Calculated properties

With MACE-MPA-0 (machine-learned potential), we obtain for intermetallic Ta$_{3}$V$_{3}$Rh$_{2}$ (R32) an elastic constant C44 of 87.72 GPa, a Poisson's ratio (Hill average) of 0.330, a longitudinal speed of sound in a polycrystal of 5.224 km/s, a transverse speed of sound in a polycrystal of 2.632 km/s and an elastic Debye temperature of 353.0 K. Calculations on BaFeTeO6 (P312) with DFT-PBEsol (remark: doubtful) yield an elastic constant C44 of 35.50 GPa, a Poisson's ratio (Hill average) of 0.313, a longitudinal speed of sound in a polycrystal of 5.428 km/s, a transverse speed of sound in a polycrystal of 2.831 km/s and an elastic Debye temperature of 388.4 K. Calculations on Nb2Mo3 (R-3m) with MACE-MPA-0 (machine-learned potential) yield an elastic constant C44 of 129.2 GPa, a Poisson's ratio (Hill average) of 0.351, a longitudinal speed of sound in a polycrystal of 6.426 km/s, a transverse speed of sound in a polycrystal of 3.080 km/s and an elastic Debye temperature of 404.1 K. Experiment gives Nb0.4Mo0.6 (alloy, bcc, Im-3m) a Debye temperature of 429 K (calorimetric). With DFT-PBEsol, we obtain for MoMnFeAl (F-43m) an elastic constant C44 of 129.3 GPa, a Poisson's ratio (Hill average) of 0.282, a longitudinal speed of sound in a polycrystal of 7.269 km/s, a transverse speed of sound in a polycrystal of 4.007 km/s and an elastic Debye temperature of 577.2 K. With EAM (force field), we obtain for intermetallic Pd$_{2}$Ag$_{2}$Al (I4/mmm) (remark: doubtful: it relaxed to a cell whose proportions differ from the given one's by over 8%) an elastic constant C44 of 52.95 GPa, a Poisson's ratio (Hill average) of 0.358, a longitudinal speed of sound in a polycrystal of 4.334 km/s, a transverse speed of sound in a polycrystal of 2.040 km/s and an elastic Debye temperature of 271.7 K. Calculations on intermetallic Y$_{3}$CuAg$_{2}$ (P4/mmm) with PET-OMAD-S (machine-learned potential) yield an elastic constant C44 of 36.00 GPa, a Poisson's ratio (Hill average) of 0.315, a longitudinal speed of sound in a polycrystal of 3.976 km/s, a transverse speed of sound in a polycrystal of 2.065 km/s and an elastic Debye temperature of 245.6 K. Calculations on the sodium selenide NaSe (P6$_{3}$/mmc) with DFT-PBEsol yield an elastic constant C44 of 11.25 GPa, a Poisson's ratio (Hill average) of 0.296, a longitudinal speed of sound in a polycrystal of 3.450 km/s, a transverse speed of sound in a polycrystal of 1.857 km/s and an elastic Debye temperature of 212.1 K. Calculations on the rubidium lithium manganese hydride Rb$_{2}$LiMnH$_{6}$ (P-3m1) with MACE-MPA-0 (machine-learned potential) yield an elastic constant C44 of 6.56 GPa, a Poisson's ratio (Hill average) of 0.249, a longitudinal speed of sound in a polycrystal of 3.776 km/s, a transverse speed of sound in a polycrystal of 2.184 km/s and an elastic Debye temperature of 298.7 K. Calculations on the barium palladium germanide BaPd$_{4}$Ge$_{4}$ (I4/m) with MACE-MPA-0 (machine-learned potential) yield an elastic constant C44 of 17.07 GPa, a Poisson's ratio (Hill average) of 0.413, a longitudinal speed of sound in a polycrystal of 3.546 km/s, a transverse speed of sound in a polycrystal of 1.366 km/s and an elastic Debye temperature of 169.6 K. Calculations on intermetallic Mg$_{4}$IrPdIn$_{2}$ (P-6m2) with MACE-MPA-0 (machine-learned potential) yield an elastic constant C44 of 24.07 GPa, a Poisson's ratio (Hill average) of 0.340, a longitudinal speed of sound in a polycrystal of 4.041 km/s, a transverse speed of sound in a polycrystal of 1.988 km/s and an elastic Debye temperature of 244.5 K. Calculations on intermetallic CoCu (R-3m) with EAM (force field) yield an elastic constant C44 of 47.25 GPa, a Poisson's ratio (Hill average) of 0.322, a longitudinal speed of sound in a polycrystal of 4.953 km/s, a transverse speed of sound in a polycrystal of 2.540 km/s and an elastic Debye temperature of 375.3 K. Calculations on AgCuTeO (P4/nmm) with MACE-MPA-0 (machine-learned potential) yield an elastic constant C44 of 8.40 GPa, a Poisson's ratio (Hill average) of 0.343, a longitudinal speed of sound in a polycrystal of 3.221 km/s, a transverse speed of sound in a polycrystal of 1.575 km/s and an elastic Debye temperature of 193.9 K. With PET-OMat-S (machine-learned potential), we obtain for intermetallic RuNi$_{8}$ (I4/mmm) an elastic constant C44 of 132.0 GPa, a Poisson's ratio (Hill average) of 0.295, a longitudinal speed of sound in a polycrystal of 5.825 km/s, a transverse speed of sound in a polycrystal of 3.138 km/s and an elastic Debye temperature of 466.6 K. With EAM (force field), we obtain for intermetallic Co$_{2}$Ag$_{3}$Cu$_{3}$ (R-3m) an elastic constant C44 of 34.19 GPa and a Poisson's ratio (Hill average) of 0.367. With EAM (force field), we obtain for ordered W$_{2.5}$Mo$_{0.5}$Ni (P-4m2) an elastic constant C44 of 80.63 GPa, a highest zone-centre vibration of the computed cell of 346.0 cm⁻¹, a Poisson's ratio (Hill average) of 0.311, a longitudinal speed of sound in a polycrystal of 5.172 km/s, a transverse speed of sound in a polycrystal of 2.706 km/s and an elastic Debye temperature of 361.6 K. Calculations on intermetallic SrZrPd$_{2}$ (P4/mmm) with MACE-MPA-0 (machine-learned potential) yield an elastic constant C44 of 25.05 GPa, a Poisson's ratio (Hill average) of 0.301, a longitudinal speed of sound in a polycrystal of 3.809 km/s, a transverse speed of sound in a polycrystal of 2.031 km/s and an elastic Debye temperature of 239.5 K.